formula; symmetry; system; method; volume [Å³ per atom]
Nb2GaAl3; R-3m; at p = 3 GPa; r²SCAN; 15.3